First-principles data

the reaction MoOF* → MoF* + O* on Mo(110) precovered with 6.2 O per nm², 1.12 nm² cell by r2SCAN+rVV10//rev-vdW-DF2 (remark: the same calculation in rev-vdW-DF2 missed its lab check on clean surfaces' barriers; the layer rearranges into a higher form than its reference, and a lower one may exist) -> activation energy (E_a) relative to the adsorbed reactant state 0.67 eV, ΔΔE_TS (covered − clean, each vs. gas phase) 0.86 eV